Computed values

tetragonal Rb2PtBr2I4 (I4/mmm), Cl_Br, 1 of 8 replaced by DFT-r2SCAN => energy of substitution -0.2 eV
Sc3GaCN (P-3m1), Hf substituting for Sc (next to 3 C), 1 in 18 by PET-OMAD-S (machine-learned potential) => energy of substitution -1.1 eV